Computed values

Calculations on an O atom (bonded to 4 In; to 4 In and 1 Ga without the defect; 2.60 Å from the defect) at an O vacancy with one H 4.1 Å away (charge -1; as H on metal; the missing O was bonded to 1 In and 2 Ga; the metals nearest to the vacant site are In at 1.6 Å, In at 1.6 Å, In at 2.9 Å, In at 3.2 Å and Ga at 3.5 Å) in In-Ga-O in the amorphous phase (In:Ga at. ratio 2:1) with DFT (r2SCAN) (remark: such values missed their lab check; a learned potential made the glass; metals trap two of the electrons, and in HSE06 such forms are almost never as stable as charge +1) yield an electric quadrupole coupling constant C_Q of the O-17 nucleus of 2.07 MHz and an electric-field-gradient (EFG) asymmetry η of 0.50.
Calculations on an O atom (bonded to 2 In and 2 Ga; 3.99 Å from the defect) at an O vacancy (charge 0; the missing O was bonded to 3 Ga; nearest metals Ga at 1.9 Å, Ga at 2.2 Å, Ga at 2.4 Å, Ga at 2.6 Å and Ga at 3.9 Å) in amorphous In-Ga oxide (In:Ga = 1:5) with HSE06 on r2SCAN geometries (remark: such values missed their lab check; a learned potential made the glass) yield an electric quadrupole coupling constant C_Q of the O-17 nucleus of 1.98 MHz.
With LAK on r2SCAN geometries, we obtain for an O atom (bonded to 2 Ga and 1 Zn; to 2 Ga and 2 Zn without the defect; 3.73 Å from the defect) at interstitial H (charge -1; as H on metal; nearest metals In at 1.8 Å, In at 2.1 Å, Zn at 3.0 Å, In at 3.1 Å and In at 3.4 Å) in amorphous 4:1:1 indium-gallium-zinc oxide (remark: such values missed their lab check; a learned potential made the glass; usually not the lowest form at this charge) an electric quadrupole coupling constant C_Q of the O-17 nucleus of -4.12 MHz.
With DFT (r2SCAN), we obtain for an O atom (bonded to 1 In and 2 Zn; 3.92 Å from the defect) at interstitial H (charge +1; as a hydroxyl; nearest metals Zn at 2.5 Å, In at 2.5 Å, In at 2.8 Å, In at 2.9 Å and Ga at 2.9 Å) in amorphous 3:1:2 indium-gallium-zinc oxide (remark: such values missed their lab check; a learned potential made the glass) an electric quadrupole coupling constant C_Q of the O-17 nucleus of 4.69 MHz and an electric-field-gradient (EFG) asymmetry η of 0.43.